Calculations on an O atom (bonded to 1 In and 3 Zn at 1.96 to 2.32 Å) in amorphous In-Zn oxide (In:Zn = 1:3) (defect-free, quenched sample 2) with LAK on r2SCAN geometries (remark: such values missed their lab check; a learned potential made the glass) yield an oxygen-17 quadrupolar coupling C_Q of -2.00 MHz.
With r²SCAN, we obtain for an O atom (bonded to 1 In and 2 Ga; 3.13 Å from the defect) at an O vacancy (charge +2; the missing O was bonded to 1 Ga and 2 Zn; nearest metals Zn at 2.3 Å, Ga at 2.3 Å, Ga at 3.0 Å, Zn at 3.2 Å and Ga at 3.8 Å) in amorphous InGaZnO₄ with a low mass density of 5.53 g cm⁻³ (remark: such values missed their lab check; a learned potential made the glass; includes a lasting rearrangement of the glass) an oxygen-17 quadrupolar coupling C_Q of 5.01 MHz and an EFG tensor asymmetry of 0.61.
Calculations on an O atom (bonded to 3 In and 1 Zn; 3.48 Å from the defect) at interstitial H (charge +1; as a hydroxyl; nearest metals Zn at 2.4 Å, Zn at 2.6 Å, In at 2.6 Å, In at 2.8 Å and In at 3.0 Å) in amorphous In-Zn-O with In:Zn = 1:1 with r²SCAN (remark: such values missed their lab check; a learned potential made the glass) yield an oxygen-17 quadrupolar coupling C_Q of 2.38 MHz and an EFG tensor asymmetry of 0.78.
Calculations on an O atom (bonded to 2 In and 2 Zn; 3.27 Å from the defect) at an O vacancy (charge +2; the missing O was bonded to 2 In, 1 Ga and 1 Zn; nearest metals Zn at 2.1 Å, In at 2.5 Å, In at 2.5 Å, Ga at 2.7 Å and In at 3.5 Å) in amorphous indium gallium zinc oxide with an atomic ratio of In:Ga:Zn = 3:1:1 with r²SCAN (remark: such values missed their lab check; a learned potential made the glass; includes a lasting rearrangement of the glass) yield an oxygen-17 quadrupolar coupling C_Q of 1.30 MHz and an EFG tensor asymmetry of 0.11.
Calculations on an O atom (bonded to 1 In, 1 Ga and 1 Zn; 3.51 Å from the defect) at interstitial H (charge -1; as H on metal; nearest metals Ga at 1.5 Å, Zn at 2.5 Å, In at 2.5 Å, Ga at 3.0 Å and Zn at 3.4 Å) in amorphous indium gallium zinc oxide with an atomic ratio of In:Ga:Zn = 1:3:2 with HSE06 on r2SCAN geometries (remark: such values missed their lab check; a learned potential made the glass; usually not the lowest form at this charge) yield an oxygen-17 quadrupolar coupling C_Q of 4.86 MHz.
With LAK on r2SCAN geometries, we obtain for an O atom (bonded to 3 In and 1 Zn; 3.93 Å from the defect) at an O vacancy holding one H (charge +1; as H on metal; the missing O was bonded to 4 In; nearest metals In at 2.1 Å, In at 2.3 Å, In at 2.3 Å, In at 2.5 Å and Ga at 3.5 Å) in amorphous indium gallium zinc oxide with an atomic ratio of In:Ga:Zn = 3:1:2 (remark: such values missed their lab check; a learned potential made the glass) an oxygen-17 quadrupolar coupling C_Q of -2.96 MHz.
Calculations on an O atom (bonded to 1 In, 2 Ga and 1 Zn; 3.52 Å from the defect) at interstitial H (charge +1; as a hydroxyl; nearest metals Ga at 2.4 Å, Zn at 2.6 Å, In at 2.7 Å, Ga at 2.8 Å and In at 2.9 Å) in amorphous In-Ga-Zn oxide (In:Ga:Zn = 2:2:1) with r²SCAN (remark: such values missed their lab check; a learned potential made the glass) yield an oxygen-17 quadrupolar coupling C_Q of -2.44 MHz and an EFG tensor asymmetry of 0.76.
Calculations on an O atom (bonded to 1 In and 2 Ga; 3.28 Å from the defect) at an O vacancy (charge 0; the missing O was bonded to 2 In and 2 Ga; nearest metals Ga at 1.5 Å, Ga at 1.9 Å, In at 2.4 Å, In at 2.5 Å and Zn at 3.5 Å) in amorphous indium gallium zinc oxide with an atomic ratio of In:Ga:Zn = 4:2:3 with r²SCAN (remark: such values missed their lab check; a learned potential made the glass; it may ionize in a larger cell) yield an oxygen-17 quadrupolar coupling C_Q of 5.64 MHz and an EFG tensor asymmetry of 0.01.
With HSE06 on r2SCAN geometries, we obtain for an O atom (bonded to 3 Ga at 1.85 to 1.92 Å) (the lower in coupling of 2 such) in a-Ga₂O₃ (defect-free, quenched sample 2) (remark: such values missed their lab check; a learned potential made the glass) an oxygen-17 quadrupolar coupling C_Q of 5.79 MHz.
With LAK on r2SCAN geometries, we obtain for an O atom (bonded to 2 In and 1 Ga; 3.57 Å from the defect) at an O vacancy (charge 0; the missing O was bonded to 1 In and 2 Ga; nearest metals In at 1.7 Å, Ga at 1.8 Å, Ga at 2.5 Å, Ga at 3.3 Å and In at 3.4 Å) in amorphous In-Ga oxide (In:Ga = 2:1) (remark: such values missed their lab check; a learned potential made the glass; includes a lasting rearrangement of the glass) an oxygen-17 quadrupolar coupling C_Q of -5.09 MHz.
Calculations on an O atom (bonded to 3 In; to 4 In without the defect; 3.12 Å from the defect) at an O vacancy holding one H (charge +1; as H on metal; the missing O was bonded to 4 In; nearest metals In at 2.1 Å, In at 2.2 Å, In at 2.6 Å, In at 3.0 Å and In at 3.5 Å) in amorphous In-Zn-O with In:Zn = 2:1 with HSE06 on r2SCAN geometries (remark: such values missed their lab check; a learned potential made the glass; the sign means little, as η is near 1) yield an oxygen-17 quadrupolar coupling C_Q of 3.37 MHz.
Calculations on an O atom (bonded to 2 In, 1 Ga and 1 Zn; 3.36 Å from the defect) at interstitial H (charge -1; as H on metal; nearest metals In at 1.8 Å, In at 2.3 Å, Zn at 2.4 Å, Zn at 3.0 Å and Zn at 3.1 Å) in amorphous indium gallium zinc oxide with an atomic ratio of In:Ga:Zn = 2:1:1 with LAK on r2SCAN geometries (remark: such values missed their lab check; a learned potential made the glass; usually not the lowest form at this charge; the sign means little, as η is near 1) yield an oxygen-17 quadrupolar coupling C_Q of 1.34 MHz.
Calculations on an O atom (bonded to 2 In and 1 Ga; 3.51 Å from the defect) at an O vacancy (charge +2; the missing O was bonded to 4 In; nearest metals In at 2.1 Å, In at 2.3 Å, In at 2.7 Å, In at 2.9 Å and In at 3.2 Å) in amorphous In-Ga-Zn oxide (In:Ga:Zn = 10:1:1) with r²SCAN (remark: such values missed their lab check; a learned potential made the glass) yield an oxygen-17 quadrupolar coupling C_Q of 3.14 MHz and an EFG tensor asymmetry of 0.62.
With r²SCAN, we obtain for an O atom (bonded to 1 In and 3 Zn; 3.77 Å from the defect) at interstitial H (charge +1; as a hydroxyl; nearest metals Zn at 2.5 Å, In at 2.6 Å, Ga at 2.7 Å, In at 2.8 Å and Zn at 2.9 Å) in amorphous indium gallium zinc oxide with an atomic ratio of In:Ga:Zn = 1:1:4 (remark: such values missed their lab check; a learned potential made the glass) an oxygen-17 quadrupolar coupling C_Q of 3.95 MHz and an EFG tensor asymmetry of 0.23.
With r²SCAN, we obtain for an O atom (bonded to 3 In; 3.54 Å from the defect) at an O vacancy holding one H (charge -1; as H on metal; the missing O was bonded to 3 In and 1 Zn; nearest metals Zn at 1.9 Å, In at 2.2 Å, In at 2.6 Å, In at 3.1 Å and Zn at 3.7 Å) in amorphous indium gallium zinc oxide with an atomic ratio of In:Ga:Zn = 1:1:2 (remark: such values missed their lab check; a learned potential made the glass; metals trap two of the electrons, and in HSE06 such forms are almost never as stable as charge +1; includes a lasting rearrangement of the glass) an oxygen-17 quadrupolar coupling C_Q of 3.69 MHz and an EFG tensor asymmetry of 0.52.
With r²SCAN, we obtain for an O atom (bonded to 2 Ga and 1 Zn at 1.83 to 1.98 Å) in amorphous In-Ga-Zn oxide (In:Ga:Zn = 1:4:1) (defect-free, quenched sample 2) (remark: such values missed their lab check; a learned potential made the glass) an oxygen-17 quadrupolar coupling C_Q of -5.80 MHz and an EFG tensor asymmetry of 0.87.
With r2SCAN with semicore states, we obtain for an O atom (bonded to 1 In and 3 Ga at 1.92 to 2.26 Å) in amorphous In-Ga-Zn oxide (In:Ga:Zn = 1:2:1) (defect-free, quenched sample 1) (remark: such values missed their lab check; a learned potential made the glass) an oxygen-17 quadrupolar coupling C_Q of 2.03 MHz.
With LAK on r2SCAN geometries, we obtain for an O atom (bonded to 2 In and 2 Zn; 2.85 Å from the defect) (the lower in coupling of 2 such) at an O vacancy holding two H (charge 0; as two H on metals; the missing O was bonded to 4 In; nearest metals In at 2.3 Å, In at 2.6 Å, In at 2.6 Å, In at 2.8 Å and Zn at 3.0 Å) in amorphous In-Zn-O with In:Zn = 1:2 (remark: such values missed their lab check; a learned potential made the glass) an oxygen-17 quadrupolar coupling C_Q of 2.02 MHz.
Calculations on an O atom (bonded to 3 In and 1 Zn at 1.92 to 2.27 Å) in amorphous In-Ga-Zn oxide (In:Ga:Zn = 5:1:3) (defect-free, quenched sample 1) with HSE06 on r2SCAN geometries (remark: such values missed their lab check; a learned potential made the glass; the sign means little, as η is near 1) yield an oxygen-17 quadrupolar coupling C_Q of 1.57 MHz.
With HSE06 on r2SCAN geometries, we obtain for an O atom (bonded to 2 Ga and 1 Zn; 3.41 Å from the defect) at an O vacancy (charge +2; the missing O was bonded to 3 Ga; nearest metals Ga at 2.2 Å, Ga at 2.2 Å, Ga at 2.8 Å, Ga at 3.3 Å and Zn at 3.4 Å) in amorphous Ga-Zn oxide (Ga:Zn = 2:1) (remark: such values missed their lab check; a learned potential made the glass; includes a lasting rearrangement of the glass) an oxygen-17 quadrupolar coupling C_Q of 6.06 MHz.
With HSE06 on r2SCAN geometries, we obtain for an O atom (neighbours Ga at 1.87 Å (which has 4 O), Ga at 1.89 Å (4 O), In at 2.11 Å (5 O); 2.23 Å from the defect) at an O vacancy (charge 0; the missing O was bonded to 3 Ga; nearest metals Ga at 1.5 Å, Ga at 1.6 Å, Ga at 2.3 Å, In at 3.1 Å and Ga at 3.4 Å) in amorphous In-Ga-O with In:Ga = 1:5 (remark: such values missed their lab check; a learned potential made the glass) an oxygen-17 quadrupolar coupling C_Q of 5.90 MHz and an EFG tensor asymmetry of 0.69.
Calculations on an O atom (neighbours Zn at 1.98 Å (which has 4 O), Zn at 1.98 Å (4 O), Zn at 2.04 Å (4 O), In at 2.09 Å (5 O); 3.14 Å from the defect) at an O vacancy holding one H (charge +1; as H on metal; the missing O was bonded to 1 In, 1 Ga and 1 Zn; nearest metals Zn at 1.8 Å, Ga at 2.0 Å, In at 2.7 Å, Zn at 3.3 Å and Zn at 3.4 Å) in amorphous indium gallium zinc oxide with an atomic ratio of In:Ga:Zn = 5:1:6 with r²SCAN (remark: such values missed their lab check; a learned potential made the glass) yield an oxygen-17 quadrupolar coupling C_Q of 2.25 MHz and an EFG tensor asymmetry of 0.65.
With HSE06 on r2SCAN geometries, we obtain for an O atom (bonded to 1 Ga and 3 Zn; 2.40 Å from the defect) at an O vacancy (charge +2; the missing O was bonded to 2 Ga and 2 Zn; nearest metals Zn at 1.6 Å, Zn at 2.1 Å, Ga at 2.4 Å, Ga at 2.9 Å and Zn at 3.1 Å) in amorphous Ga-Zn-O with Ga:Zn = 1:2 (remark: such values missed their lab check; a learned potential made the glass; includes a lasting rearrangement of the glass) an oxygen-17 quadrupolar coupling C_Q of -1.58 MHz.
With HSE06 on r2SCAN geometries, we obtain for an O atom (bonded to 1 In and 2 Ga at 1.87 to 2.14 Å) in amorphous In-Ga-O with In:Ga = 1:1 (defect-free, quenched sample 3) (remark: such values missed their lab check; a learned potential made the glass) an oxygen-17 quadrupolar coupling C_Q of 6.65 MHz.